Calculated properties

ordered AgAlSe₁.₅Te₀.₅ (#5) by SCAN => conduction-band effective mass 0.15 mₑ
Ag2GaAlO4 (Pmma) by BLYP+D3 => formation energy from the elements -1.87 eV atom⁻¹
CSi₇ (#25), -2.4% uniaxial strain along [100] by HSE => average volume per atom 16.9 Å^3/atom
AgCa₃Sr (#221) by r2SCAN+rVV10 => computed band-gap energy 0.00 eV
LiNSr₂Te (#123) by TPSS => computed band-gap energy 0.16 eV
ordered In₀.₅Ga₀.₅VO₄ (#12) by r²SCAN => bulk elastic modulus 100 GPa
Ba₄Zn (#87) by PET-OMat-S (machine-learned potential) => formation energy from the elements -0.06 eV atom⁻¹
ordered In₀.₅Al₀.₅N (#166), at 6 GPa by PBEsol+D3(BJ) => average volume per atom 10.0 Å^3/atom
hcp Ag, +0.75% shear strain between [11-20] and [0001] by DFT-LDA (remark: without LO-TO splitting) => ω_max(Γ) 182 cm⁻¹
AuCMo₂ (#166) by GGA-PBEsol => second-order elastic constant C13 186.8 GPa, second-order elastic constant C33 369.4 GPa, second-order elastic constant C44 99.92 GPa, Drude plasma energy ħω_p averaged over directions 4.854 eV, ħω_p,ab 4.722 eV, ωp ∥ c 5.108 eV
MgPb₄Se₅ (#71) by r²SCAN => hole effective mass mh* harmonically averaged over directions 0.252 mₑ, VRH shear modulus G 27.57 GPa, isotropic Young's modulus in the Voigt–Reuss–Hill (VRH) scheme 70.35 GPa, highest phonon frequency at q = 0 for the cell used in the calculation 210.8 cm⁻¹, VRH Poisson's ratio 0.276, longitudinal sound velocity vl (polycrystalline) 3.457 km s⁻¹
N₂TaTi (#157) by HSE => average volume per atom 10.8 Å^3/atom